Computed values

Compound & Space group & Method & Result \\
\hline
HfTi2NbN4 & P2/m & r2SCAN meta-GGA & states at the Fermi level per eV per atom of its element (Hf 5d) 0.29; states at the Fermi level per eV per atom of its element (Ti 3d) 0.79; states at the Fermi level per eV per atom of its element (Nb 4d) 0.85; states at the Fermi level per eV per atom of its element (N 2p) 0.12 \\
BaCa2Ga & Cmcm & r2SCAN meta-GGA & states at the Fermi level per eV per atom of its element (Ba 5d) 0.15; states at the Fermi level per eV per atom of its element (Ca 3d) 0.11; states at the Fermi level per eV per atom of its element (Ga 4s) 0.004; states at the Fermi level per eV per atom of its element (Ga 4p) 0.21 \\
Cu9La2Mg3 & C222 & r2SCAN meta-GGA & states at the Fermi level per eV per atom of its element (La 5d) 0.99; states at the Fermi level per eV per atom of its element (La 4f) 0.12; states at the Fermi level per eV per atom of its element (Cu 3d) 0.067 \\
In3LaSc5 & P-62m & r2SCAN meta-GGA & states at the Fermi level per eV per atom of its element (La 5d) 0.71; states at the Fermi level per eV per atom of its element (La 4f) 0.076; states at the Fermi level per eV per atom of its element (Sc 3d) 0.99; states at the Fermi level per eV per atom of its element (In 5s) 0.007; states at the Fermi level per eV per atom of its element (In 5p) 0.19 \\
Y2PtGe2 & C2/m & r2SCAN meta-GGA & states at the Fermi level per eV per atom of its element (Y 4d) 0.85; states at the Fermi level per eV per atom of its element (Pt 5d) 0.25; states at the Fermi level per eV per atom of its element (Ge 4s) 0.024; states at the Fermi level per eV per atom of its element (Ge 4p) 0.24 \\
BiAlS2 & P3m1 & r2SCAN+rVV10 & states at the Fermi level per eV per atom of its element (Bi 6s) 0.017; states at the Fermi level per eV per atom of its element (Bi 6p) 0.40; states at the Fermi level per eV per atom of its element (Al 3p) 0.006; states at the Fermi level per eV per atom of its element (S 3p) 0.016 \\
KAg3Po2 & C2/m & r2SCAN+rVV10 & states at the Fermi level per eV per atom of its element (Ag 4d) 0.004; states at the Fermi level per eV per atom of its element (Po 6p) 0.035 \\
Ir5Si2SnY2 & P4/mbm & r2SCAN meta-GGA & states at the Fermi level per eV per atom of its element (Y 4d) 0.26; states at the Fermi level per eV per atom of its element (Ir 5d) 0.21; states at the Fermi level per eV per atom of its element (Sn 5s) 0.062; states at the Fermi level per eV per atom of its element (Sn 5p) 0.14; states at the Fermi level per eV per atom of its element (Si 3p) 0.12 \\
B6Co12Pr & R-3m & r2SCAN meta-GGA & states at the Fermi level per eV per atom of its element (Pr 5d) 0.30; states at the Fermi level per eV per atom of its element (Co 3d) 0.68; states at the Fermi level per eV per atom of its element (B 2p) 0.16 \\
Cd4HgO5 & I4/m & r2SCAN meta-GGA & states at the Fermi level per eV per atom of its element (Hg 5d) 0.088; states at the Fermi level per eV per atom of its element (Cd 4d) 0.008; states at the Fermi level per eV per atom of its element (O 2p) 0.11 \\
AmBa2O6Os & Fm-3m & r2SCAN meta-GGA & states at the Fermi level per eV per atom of its element (Ba 5d) 0.009; states at the Fermi level per eV per atom of its element (Am 6d) 0.043; states at the Fermi level per eV per atom of its element (Am 5f) 0.43; states at the Fermi level per eV per atom of its element (Os 5d) 0.19; states at the Fermi level per eV per atom of its element (O 2p) 0.019 \\
Ag2Ca4Rh & R-3m & r2SCAN meta-GGA & states at the Fermi level per eV per atom of its element (Ca 3d) 0.37; states at the Fermi level per eV per atom of its element (Rh 4d) 0.25; states at the Fermi level per eV per atom of its element (Ag 4d) 0.026 \\
AgAlAu2 & Imm2 & r2SCAN meta-GGA & states at the Fermi level per eV per atom of its element (Au 5d) 0.058; states at the Fermi level per eV per atom of its element (Ag 4d) 0.048; states at the Fermi level per eV per atom of its element (Al 3p) 0.32 \\
Pd2Zn3In & P6/mmm & r2SCAN meta-GGA & states at the Fermi level per eV per atom of its element (Pd 4d) 0.26; states at the Fermi level per eV per atom of its element (Zn 3d) 0.008; states at the Fermi level per eV per atom of its element (In 5s) 0.20; states at the Fermi level per eV per atom of its element (In 5p) 0.55 \\
Y5ZrSb6 & C2/m & r2SCAN+rVV10 & states at the Fermi level per eV per atom of its element (Y 4d) 0.26; states at the Fermi level per eV per atom of its element (Zr 4d) 0.72; states at the Fermi level per eV per atom of its element (Sb 5s) 0.002; states at the Fermi level per eV per atom of its element (Sb 5p) 0.084 \\
N3RuSr3 & P6_3/m & r2SCAN meta-GGA & states at the Fermi level per eV per atom of its element (Sr 4d) 0.20; states at the Fermi level per eV per atom of its element (Ru 4d) 0.27; states at the Fermi level per eV per atom of its element (N 2p) 0.085 \\
AuPt3Sr2Zn4 & P-4m2 & r2SCAN meta-GGA & states at the Fermi level per eV per atom of its element (Sr 4d) 0.36; states at the Fermi level per eV per atom of its element (Pt 5d) 0.20; states at the Fermi level per eV per atom of its element (Au 5d) 0.073; states at the Fermi level per eV per atom of its element (Zn 3d) 0.008 \\
B2Rh5SnY2 & P4/mbm & r2SCAN meta-GGA & states at the Fermi level per eV per atom of its element (Y 4d) 0.15; states at the Fermi level per eV per atom of its element (Rh 4d) 0.21; states at the Fermi level per eV per atom of its element (Sn 5s) 0.036; states at the Fermi level per eV per atom of its element (Sn 5p) 0.11; states at the Fermi level per eV per atom of its element (B 2p) 0.12 \\
Al8Mo2W & C2/m & r2SCAN meta-GGA & states at the Fermi level per eV per atom of its element (W 5d) 0.048; states at the Fermi level per eV per atom of its element (Mo 4d) 0.11; states at the Fermi level per eV per atom of its element (Al 3p) 0.022 \\
Sc2Nb3Si4 & Pnma & r2SCAN meta-GGA & states at the Fermi level per eV per atom of its element (Sc 3d) 0.32; states at the Fermi level per eV per atom of its element (Nb 4d) 0.58; states at the Fermi level per eV per atom of its element (Si 3p) 0.091 \\
rhombohedral CNi3 & - & r2SCAN meta-GGA & states at the Fermi level per eV per atom of its element (Ni 3d) 0.70; states at the Fermi level per eV per atom of its element (C 2p) 0.31 \\
Zn6As5 & R-3c & r2SCAN meta-GGA & states at the Fermi level per eV per atom of its element (Zn 3d) 0.027; states at the Fermi level per eV per atom of its element (As 4s) 0.006; states at the Fermi level per eV per atom of its element (As 4p) 0.74 \\
Ti5GaAl4 & P4/mmm & r2SCAN meta-GGA & states at the Fermi level per eV per atom of its element (Ti 3d) 1.22; states at the Fermi level per eV per atom of its element (Ga 4s) 0.009; states at the Fermi level per eV per atom of its element (Ga 4p) 0.16; states at the Fermi level per eV per atom of its element (Al 3p) 0.18 \\
Br8CsRb2Tc & P2/m & r2SCAN+rVV10 & states at the Fermi level per eV per atom of its element (Tc 4d) 0.00; states at the Fermi level per eV per atom of its element (Br 4p) 0.002 \\